Computed values

| Formula | Space group | Theory | Result |
|---|---|---|---|
| AgAsO₂ | C2 | r2SCAN | ⟨q_Bader⟩(Ag) 0.56 e; ⟨q_Bader⟩(As) 1.84 e; ⟨q_Bader⟩(O) -1.20 e |
| SrGa₄Sn₄ | P4₂/nmc | r2SCAN | ⟨q_Bader⟩(Sr) 1.42 e; ⟨q_Bader⟩(Ga) -0.25 e; ⟨q_Bader⟩(Sn) -0.11 e |
| Pd₄Si | Fdd2 | r2SCAN | ⟨q_Bader⟩(Pd) -0.32 e; ⟨q_Bader⟩(Si) 1.27 e |
| CdMn₂Br₆ | C2/m | r²SCAN+U+rVV10 | ⟨q_Bader⟩(Cd) 1.08 e; ⟨q_Bader⟩(Mn) 1.35 e; ⟨q_Bader⟩(Br) -0.63 e |
| CsFePuS3 | P21/m | r²SCAN+rVV10 | ⟨q_Bader⟩(Cs) 0.82 e; ⟨q_Bader⟩(Fe) 0.92 e; ⟨q_Bader⟩(Pu) 1.82 e; ⟨q_Bader⟩(S) -1.19 e |
| SrCaAg₂ | Amm2 | r2SCAN | ⟨q_Bader⟩(Sr) 1.30 e; ⟨q_Bader⟩(Ca) 1.34 e; ⟨q_Bader⟩(Ag) -1.32 e |
| CaAl₂GeO₆ | R-3 | r2SCAN | ⟨q_Bader⟩(Ca) 1.66 e; ⟨q_Bader⟩(Al) 2.58 e; ⟨q_Bader⟩(Ge) 2.52 e; ⟨q_Bader⟩(O) -1.56 e |
| NiIr₂ | I4/mmm | r2SCAN | ⟨q_Bader⟩(Ni) 0.28 e; ⟨q_Bader⟩(Ir) -0.14 e |
| Nb₂AuC | R-3m | r2SCAN | ⟨q_Bader⟩(Nb) 1.46 e; ⟨q_Bader⟩(Au) -1.01 e; ⟨q_Bader⟩(C) -1.91 e |
| La₄PdSi₃ | Pmm2 | r2SCAN | ⟨q_Bader⟩(La) 1.26 e; ⟨q_Bader⟩(Pd) -1.41 e; ⟨q_Bader⟩(Si) -1.22 e |
| CaLaRh₂Ga₄ | Amm2 | r2SCAN | ⟨q_Bader⟩(Ca) 1.37 e; ⟨q_Bader⟩(La) 1.42 e; ⟨q_Bader⟩(Rh) -1.23 e; ⟨q_Bader⟩(Ga) -0.09 e |
| Ti₆Ge₂Si | P-62m | r2SCAN | ⟨q_Bader⟩(Ti) 1.05 e; ⟨q_Bader⟩(Ge) -1.95 e; ⟨q_Bader⟩(Si) -2.41 e |
| Ba6Au2HI3 | C2/m | r²SCAN+rVV10 | ⟨q_Bader⟩(Ba) 1.20 e; ⟨q_Bader⟩(Au) -1.87 e; ⟨q_Bader⟩(H) -0.84 e; ⟨q_Bader⟩(I) -0.88 e |
| Cd₂CoBr₆ | P-31m | r²SCAN+U+rVV10 | ⟨q_Bader⟩(Cd) 1.08 e; ⟨q_Bader⟩(Co) 1.14 e; ⟨q_Bader⟩(Br) -0.55 e |
| MnVF₆ | P-1 | r²SCAN+U | ⟨q_Bader⟩(Mn) 1.75 e; ⟨q_Bader⟩(V) 2.45 e; ⟨q_Bader⟩(F) -0.70 e |
| UCoSn | P-62m | r2SCAN | ⟨q_Bader⟩(U) 1.21 e; ⟨q_Bader⟩(Co) -0.83 e; ⟨q_Bader⟩(Sn) -0.38 e |
| VRhGa | P-62m | r2SCAN | ⟨q_Bader⟩(V) 1.06 e; ⟨q_Bader⟩(Rh) -1.10 e; ⟨q_Bader⟩(Ga) 0.04 e |
| Ba₂AgGa₄Sn₃ | P-4m2 | r2SCAN | ⟨q_Bader⟩(Ba) 1.27 e; ⟨q_Bader⟩(Ag) -0.50 e; ⟨q_Bader⟩(Ga) -0.21 e; ⟨q_Bader⟩(Sn) -0.41 e |
| Ca₅GeBi₂ | Pnma | r²SCAN+rVV10 | ⟨q_Bader⟩(Ca) 1.35 e; ⟨q_Bader⟩(Ge) -2.55 e; ⟨q_Bader⟩(Bi) -2.10 e |
| Hg₅Re₂O₁₀ | P2₁/c | r²SCAN+rVV10 | ⟨q_Bader⟩(Hg) 0.73 e; ⟨q_Bader⟩(Re) 2.91 e; ⟨q_Bader⟩(O) -0.95 e |
| Sr2Cu(BO3)2 | C2/m | r²SCAN+U | ⟨q_Bader⟩(Sr) 1.65 e; ⟨q_Bader⟩(Cu) 1.19 e; ⟨q_Bader⟩(B) 2.40 e; ⟨q_Bader⟩(O) -1.55 e |
| Sc4Mg3Pt | P4/mmm | r2SCAN | ⟨q_Bader⟩(Sc) 1.12 e; ⟨q_Bader⟩(Mg) -0.63 e; ⟨q_Bader⟩(Pt) -2.59 e |
| KIBr₄ | I4/mcm | r²SCAN+rVV10 | ⟨q_Bader⟩(K) 0.85 e; ⟨q_Bader⟩(I) 0.86 e; ⟨q_Bader⟩(Br) -0.43 e |
| MgGaBr3 | Pnma | r²SCAN+rVV10 | ⟨q_Bader⟩(Mg) 1.71 e; ⟨q_Bader⟩(Ga) 0.67 e; ⟨q_Bader⟩(Br) -0.79 e |
| RaSrInSbO₆ | F-43m | r2SCAN | ⟨q_Bader⟩(Ra) 1.61 e; ⟨q_Bader⟩(Sr) 1.66 e; ⟨q_Bader⟩(In) 2.03 e; ⟨q_Bader⟩(Sb) 3.07 e; ⟨q_Bader⟩(O) -1.39 e |
| ZnGa5 | P4/mmm | r2SCAN | ⟨q_Bader⟩(Zn) 0.06 e; ⟨q_Bader⟩(Ga) -0.01 e |
| KAg₂CuSe₂ | C2/m | r2SCAN | ⟨q_Bader⟩(K) 0.82 e; ⟨q_Bader⟩(Ag) 0.21 e; ⟨q_Bader⟩(Cu) 0.35 e; ⟨q_Bader⟩(Se) -0.79 e |
| BaNi(PO₄)₂ | C2/m | r²SCAN+U | ⟨q_Bader⟩(Ba) 1.72 e; ⟨q_Bader⟩(Ni) 1.70 e; ⟨q_Bader⟩(P) 3.86 e; ⟨q_Bader⟩(O) -1.39 e |
| TiV₃ | Fm-3m | r2SCAN | ⟨q_Bader⟩(Ti) 0.82 e; ⟨q_Bader⟩(V) -0.27 e |
| Ba₆Ag₁₆N | Im-3m | r2SCAN | ⟨q_Bader⟩(Ba) 1.24 e; ⟨q_Bader⟩(Ag) -0.35 e; ⟨q_Bader⟩(N) -1.83 e |
| Ac₆CdGe₂S₁₄ | P3 | r²SCAN+rVV10 | ⟨q_Bader⟩(Cd) 0.91 e; ⟨q_Bader⟩(Ac) 2.10 e; ⟨q_Bader⟩(Ge) 1.44 e; ⟨q_Bader⟩(S) -1.17 e |
| BaAgZn2 | R3m | r2SCAN | ⟨q_Bader⟩(Ba) 1.19 e; ⟨q_Bader⟩(Ag) -0.71 e; ⟨q_Bader⟩(Zn) -0.24 e |